Calculated properties

Formula; Space group; System; Functional; Remark; Result
4H-SiC; -; vacancy–arsenic defect pair (V_Si–As_Si), on the hexagonal site of Si and the quasi-cubic site of Si, net spin 2 μB at charge +1 and 3 μB at charge 0, in a metastable form at charge +1; r2SCAN meta-GGA; "the same atoms are lower as another defect; may be a broken-symmetry spin state; the spin is unsure; such values missed their lab check"; emission width at 0 K (electron capture at charge +1) 0.31 eV
BN; F-43m; interstitial B, net spin 1 μB at charge 0 and 0 μB at charge -1; HISS; such values missed their lab check; "emission width at 0 K (electron capture at charge 0) 0.65 eV; emission width at 0 K (hole capture at charge -1) 0.66 eV"
wurtzite AlN; P63mc; Tc on Al's site, net spin 5 μB at charge -1 and 4 μB at charge -2; HISS; such values missed their lab check; emission width at 0 K (hole capture at charge -2) 0.49 eV
alpha-Al₂O₃; R3̄c; carbon substituting for oxygen (C_O), net spin 1 μB at charge +3 and 0 μB at charge +2; DD-r2SCAN; "it has rearranged away from the named sites; such values missed their lab check"; "emission width at 0 K (electron capture at charge +3) 0.88 eV; emission width at 0 K (hole capture at charge +2) 0.88 eV"